Simulation summary

When the lithium zinc selenide Li2ZnSe2 (P2/m) is calculated with r2SCAN, the formation enthalpy is -1.16 eV/atom.
When Sr3PN (Pm-3m) is calculated with r2SCAN+rVV10, the formation enthalpy is -1.02 eV/atom.
When RbNaMg2H6 (Fm-3m) is calculated with r2SCAN, the formation enthalpy is -0.29 eV/atom.
When the lanthanum indium telluride LaInTe2 (R-3m) is calculated with r2SCAN+rVV10, the formation enthalpy is -1.22 eV/atom.
We ran PBEsol on the lithium magnesium chloride Li2MgCl4 (Pmn2_1) and found that its formation enthalpy is -1.85 eV/atom.
When Nd3AgSiS7 (P6_3) is calculated with r2SCAN+rVV10, the formation enthalpy is -1.78 eV/atom.
When PaON (F-43m) is calculated with r2SCAN, the formation enthalpy is -3.01 eV/atom.
We ran r2SCAN+rVV10 on the calcium tin selenide Ca3Sn2Se5 (R-3m) and found that its formation enthalpy is -1.55 eV/atom.
When Sn2(SO4)F2 (C2/c) is calculated with r2SCAN+rVV10, the formation enthalpy is -1.79 eV/atom.
We ran r2SCAN+rVV10 on palladium(II) selenite (PdSeO3) (P2_1/m) and found that its formation enthalpy is -0.70 eV/atom.
We ran r2SCAN on Ba3Ga3Si2AsO14 (P321) and found that its formation enthalpy is -2.65 eV/atom.
We ran r2SCAN+rVV10 on RbIBrCl (Cm) and found that its formation enthalpy is -1.17 eV/atom.